GFN1-xTB (tight binding) run on titanium(IV) sulfide in No. 194 (remark: doubtful: it relaxed to a cell whose proportions differ from the given one's by over 8%) finished: density of states within about 0.2 eV of the Fermi energy = 1.321 states/eV per atom
LDA (VWN) run on PbSnS2 in Amm2, +1% biaxial strain in the (001) plane finished: computed VBM–CBM gap = 0.64 eV; vs lab value: unstrained PbSnS2 (Pnma): optical gap 1.05 eV
rMS-RPBEl run on Na₂NiH₄ in No. 139 finished: computed VBM–CBM gap = 0.00 eV
r2SCAN run on BeCdSnO4 in I-4 finished: electron band mass = 0.28 m0
PBEsol run on MgHgS₂ in No. 156 finished: directionally averaged hole effective mass (harmonic mean) = 0.300 m0
r2SCAN run on Cu₂HfSSe₂ in No. 12, -1.2% uniaxial strain along [010] finished: cell volume per atom = 20.1 Å3/atom
GAM run on Nb₄P₅ in No. 87, -1% biaxial strain in the (001) plane finished: cell volume per atom = 15.6 Å3/atom
MACE-MPA-0 (machine-learned potential) run on In₂CoNi₉ in No. 123 finished: bulk elastic modulus = 168 GPa